DFT-r2SCAN run on magnesium tantalate (Pbcn) finished: effective mass of electrons along the crystallographic c axis = 1.3 m₀, m_e* along b = 2.4 m₀, electron effective mass m_e* along the a direction = 18 m₀
DFT-r2SCAN run on Pu2Te4O11Cl2 (P-1) finished: [111]-direction electron mass = 22 m₀, m_e* (12° from [11−1]) = 45 m₀
r²SCAN+rVV10 run on NpCCl (C2/m) finished: electron effective mass m_e* along the a direction = 0.98 m₀, m_e* along b = 1.1 m₀
r²SCAN+rVV10 run on Rb₃CuS₂ (R-3c) finished: conduction-band effective mass parallel to the ab plane = 0.50 m₀, effective mass of electrons along the crystallographic c axis = 0.35 m₀
r²SCAN+rVV10 run on C₇H₄AgNO₂S₂ (P2₁/c) finished: m_e* along b = 1.3 m₀, m_e* (12° from a*) = 2.8 m₀, electron effective mass m_e* at 12° from c = 6.3 m₀
DFT-r2SCAN run on Pt₃V₂Se₈ (Pbam) finished: effective mass of electrons along the crystallographic c axis = 0.61 m₀, electron effective mass m_e* along the a direction = 4.4 m₀, m_e* along b = 4.8 m₀
r²SCAN+rVV10 run on Li₃HoEr₂Te₆ (C2/m) finished: electron effective mass m_e* along the a direction = 0.35 m₀, m_e* along b = 0.36 m₀, electron effective mass perpendicular to the ab plane = 0.49 m₀
DFT-r2SCAN run on Ba₃WO₅Br₂ (Cmcm) finished: electron effective mass m_e* along the a direction = 1.8 m₀, effective mass of electrons along the crystallographic c axis = 2.3 m₀
DFT-r2SCAN run on Zr₂ON₂ (P1) finished: m_e* (7° from [110]) = 0.64 m₀, m_e* (13° from [011]) = 0.73 m₀, m_e* (13° from [101]) = 0.86 m₀
r²SCAN+U run on Li4CrF6 (P21/c) finished: electron effective mass m_e* along the a direction = 10 m₀, m_e* along b = 10 m₀
r²SCAN+U run on ZnNi₂O₄ (P1) finished: electron effective mass at 27° from the normal to the ac plane = 1.2 m₀, m_e* (8° from [01−1]) = 1.7 m₀, effective mass m_n* for electrons 8° away from the a axis = 2.8 m₀
r²SCAN+rVV10 run on WMoSe₃S (P3m1) finished: conduction-band effective mass parallel to the ab plane = 0.29 m₀
r²SCAN+rVV10 run on C₇H₇BO₃ (Cc) finished: electron effective mass m_e* at 5° from c = 4.2 m₀, m_e* along b = 11 m₀, m_e* (5° from a*) = 15 m₀
DFT-r2SCAN run on Zn₂SnSiAs₄ (I-42m) finished: conduction-band effective mass parallel to the ab plane = 0.13 m₀, effective mass of electrons along the crystallographic c axis = 0.23 m₀
r²SCAN+U run on Bi2NiRuO6 (P21/c) finished: m_e* along b = 5.1 m₀, electron effective mass m_e* along the a direction = 9.5 m₀
r²SCAN+rVV10 run on C₂₀H₁₄CdO₁₀ (P-1) finished: m_e* (9° from [011]) = 4.3 m₀, m_e* (6° from [110]) = 18 m₀